DFT results

Within r2SCAN meta-GGA, a neutral arsenic monovacancy (next to 1 Ga and 3 In) in Ga3InN2As2 in P3m1, no. 156 (32 atoms/cell) is found to have a calculated E_LUMO − E_HOMO of 0.000 eV. Within DFT (PBEsol), Cr2NiTe4 in I4_1/amd, no. 141 is found to have a density of electronic states g(E) within roughly 0.4 eV on either side of the Fermi level of 0.591 states/eV per atom, a spin polarization ratio near the Fermi energy of 20.71 % and a highest spin moment of any atom of 2.842 μ_B. A neutral aluminum monovacancy (site 4 of 6) in Al6NP4As in Pm, no. 6 (48 atoms/cell) was studied in HSE06 hybrid DFT (remark: doubtful: the moment doesn't fit the electron count, so bands are partly filled on this k-mesh), where its calculated max. energy gap near E_F equals 0.262 eV, its calculated E_LUMO − E_HOMO equals 0.000 eV, its net spin magnetization integrated over the cell equals 1.25 μ_B and its highest spin moment of any atom equals 0.381 μ_B. Within DFT (PBEsol), substitutional titanium on the calcium site in cubic CaSiO3 perovskite in Pm-3m, no. 221 (1 of 8 replaced) is found to have a substitution energy E_sub of 4.47 eV. Within r2SCAN+rVV10, substitutional oxygen on the nitrogen site (site 2 of 4) in Al2Ga3InN6 in Pmm2, no. 25 (1 of 12 replaced) (remark: doubtful: it includes the strain energy of another functional's geometry) is found to have a substitution energy E_sub of -1.24 eV. Within PBEsol+SOC, Ag substituting for Ti in B2 TiCo in Pm-3m (25% Ag) is found to have a density of electronic states g(E) within roughly 0.4 eV on either side of the Fermi level of 0.862 states/eV per atom, a net spin magnetization integrated over the cell of 0.003 μ_B and a highest spin moment of any atom of 0.002 μ_B. Substitutional tantalum on the hafnium site in Al5IrHf in P4/mmm, no. 123 (1 of 4 replaced) was studied in HSE06 hybrid DFT, where its density of electronic states g(E) within roughly 0.4 eV on either side of the Fermi level equals 0.293 states/eV per atom. Within PBEsol+DMFT, a neutral nitrogen monovacancy (next to 6 Ti) in CrTi2Zr2N5 in R3m, no. 160 (40 atoms/cell) is found to have a long-time d-shell moment in the paramagnet (maximum over sites) of 2.406 μ_B and a max. instantaneous d moment of 2.756 μ_B. Within revTPSS, the (001) surface plane of pyrite PtN2 (12.0 Å thick layer) (remark: doubtful: it includes the strain energy of another functional's geometry) is found to have a surface formation energy of 2.23 J/m^2. A neutral Ga vacancy (next to 2 Ga, 2 Hf and 5 Zr) in HfZrGa2 in C2 (32-atom cell, from the pure elements) was studied in r2SCAN meta-GGA, where its ΔE_f equals 3.14 eV. The (100) surface plane of Pd2LaSbP in P4/nmm, no. 129 (6.7 Å thick layer) was studied in r2SCAN+SOC, where its surface formation energy equals 0.97 J/m^2. helvite (Mn4Be3Si3O12S) was studied in PBEsol+DMFT (remark: not the ground state), where its long-time d-shell moment in the paramagnet (maximum over sites) equals 4.859 μ_B and its max. instantaneous d moment equals 4.873 μ_B.